Computed values

LDA gives tetragonal P42/nmc HfO2 with Cd substituting 9.38% of the cation sites and charge-compensating vacancies on 4.69% of the O sites (stress-free, one quasi-random Hf29Cd3O61 cell) (remark: not checked against measurements; the tetragonal cell is distorted, and is tetragonal only on average) a shortest cell edge in the pseudocubic setting of 5.039 Å, an intermediate edge length of the pseudocubic cell of 5.043 Å and a longest cell edge in the pseudocubic setting of 5.080 Å.
HSE06 on r2SCAN geometries gives an O atom (bonded to 3 Ga at 1.82 to 2.16 Å) in amorphous In-Ga-Zn oxide (In:Ga:Zn = 2:2:1) (defect-free, quenched sample 7) (remark: such values missed their lab check; a learned potential made the glass) a ¹⁷O quadrupolar coupling constant C_Q of 4.93 MHz.
HSE06+rVV10 on r2SCAN+rVV10 geometries gives one Ru atom on free-standing pristine monolayer 1H-MoS2 (remark: not checked against measurements; assumes that the spin changes freely) an activation energy for penetration of the sheet from the site where it lands of 2.98 eV.
r2SCAN + Landauer transport predicts that the Σ99 (557)[1-10] symmetric tilt grain boundary in fcc Ir (remark: this method missed its lab check; a lower structure may exist) has a RA of 0.568 fΩ m², an average reflection probability R of 52.2 % and a specific Landauer conductance (per unit area) of 0.9180 ×10¹⁵ S/m².
LAK ΔSCF on r2SCAN geometries predicts that an added N atom (bonded to 2 W at 1.97 to 2.14 Å and 2 Hf at 2.08 to 2.26 Å; 1.7 Å into the monoclinic HfO2(010) from the electrode's outer plane) at interstitial N (1.7 Å into the monoclinic HfO2(010) from the electrode's outer plane) in a stack of W(110)/m-HfO2(010)/W(110) MIM structure with 5.6 added oxygen atoms per nm² (remark: atoms' shifts narrowly missed their lab check; one small model of the interface; atoms move off their sites; the oxide's binding energies are probably too high) has a N 1s CEBE (zero at E_F, scale calibrated to one measured line) of 396.06 eV.
DD-RSH-CAM gives a copper dopant on an indium site (Cu(In)) in InSb (remark: this charge state isn't settled) a nearest-neighbour Cu–Sb distance, charge state 0 of 2.55 Å, a Cu dopant offset from the lattice site at q = 0 of 0.07 Å, a nearest-neighbour Cu–Sb distance, charge state -1 of 2.56 Å, a Cu dopant offset from the lattice site at q = -1 of 0.07 Å, a nearest-neighbour Cu–Sb distance, charge state -2 of 2.57 Å and a Cu dopant offset from the lattice site at q = -2 of 0.08 Å.
HSE06-D3(BJ)//r2SCAN+rVV10 with a ωB97M-V cluster correction predicts that the reaction O-H* + Hf(NMe2)4 → O-Hf(NMe2)3* + HNMe2 (first ligand exchange) on germanium (100)-(2×1) surface passivated with one OH and one H per dimer, OH groups in a line on one side of the dimer row (1.28 nm² cell) (remark: r2SCAN+rVV10 missed its lab check on barriers; no saddle was found; the barrier from the intact adsorbed state is unknown) has a ΔE‡_overall, largest rise from any state to a subsequent one, desorption step included of 1.23 eV.
HSE06 on r2SCAN geometries gives an O atom (bonded to 2 Ga and 1 Zn; to 2 Ga and 2 Zn without the defect; 3.55 Å from the defect) at an O vacancy (charge 0; the missing O was bonded to 1 In, 1 Ga and 1 Zn; nearest metals Zn at 1.3 Å, Ga at 2.0 Å, In at 2.4 Å, Ga at 3.2 Å and Ga at 3.5 Å) in InGaZnO4 (amorphous, quench rate = 270 K/ps) (remark: such values missed their lab check; a learned potential made the glass; the sign means little, as η is near 1) a ¹⁷O quadrupolar coupling constant C_Q of -3.30 MHz.
harmonic transition-state theory on optB88-vdW//rev-vdW-DF2 gives decomposition of adsorbed AlH(CH3)2 to adsorbed AlH(CH3) and adsorbed CH3 on Al/Sc-terminated Al3Sc(111) (remark: the same calculation in rev-vdW-DF2 missed its lab check on barriers) a base-10 logarithm of the forward reaction rate constant in s⁻¹ at 200 °C of 8.0, a base-10 logarithm of the forward reaction rate constant in s⁻¹ at 300 °C of 8.8, a base-10 logarithm of the forward reaction rate constant in s⁻¹ at 400 °C of 9.4, a log10 of the reverse rate constant in s⁻¹ at 300 °C, per site at unit coverages of 7.5 and a log₁₀ of the surface reaction probability per collision from the gas phase at 300 °C of 0.0.
rev-vdW-DF2 predicts that H–O bond cleavage in adsorbed OH, leaving H* and O*, on TiN(100) with mixed N/Ti termination has an oxygen-hydrogen distance in the activated complex (bond being broken) of 1.34 Å, a modulus of the imaginary harmonic frequency of the transition structure on a rigid slab of 1243 cm⁻¹, a Bader charge on the adsorbate in the transition state (net) of -0.55 e and a ZPE correction to E_a,fwd of -0.09 eV.
r²SCAN gives hexagonal ZnO (P63mc) with I substituting for 6.25% of the O atoms (2.6×10²¹ cm⁻³) (periodic array of neutral dopants, at the undoped r2SCAN lattice, no spin-orbit coupling) (remark: not checked against measurements) a rigid-band Fermi level above the CBM of the pristine host at the same electron density of 1.769 eV and a DOS at the Fermi level in the rigid-band approximation (undoped host, same electron density) of 3.3e+21 per eV per cm³.
r2SCAN+rVV10 predicts that rutile TiO2 with 5 Zr for Ti in 8 formula units (one quasi-random cell, stress-free, space group Imm2) (remark: not checked against measurements) has a normalized projection of the VBM onto O atoms of 0.99, a titanium character of the conduction-band-edge states of 0.85, an oxygen character of the conduction-band-edge states of 0.09 and a zirconium character of the conduction-band-edge states of 0.06.